Compound; Case; Functional; Remark; Free-surface segregation energy from an interstitial site in bulk MoSi2 (negative if bound) (solute on the TiN fracture surface) [eV]
interstitial F at the coincidence interface of tetragonal MoSi2(110) with TiN(001); one impurity atom per 1.06 nm², near-coincidence match of 6:12 surface cells, in-plane rotation 1.7°, misfit accommodated by straining TiN 2.7% and -3.8%; r2SCAN; "not checked against measurements; an idealized interface, with no sites tried inside the TiN"; -6.90